Crystal; Symmetry; Method; Result
ordered Mg0.2Zn0.8S; Imm2, No. 44; r2SCAN meta-GGA; computed Eg 2.8 eV
Li2HgCl4; Cmmm, No. 65; DD-r2SCANH with spin-orbit coupling; Eg^dir − Eg (DD-r2SCANH) 0.08 eV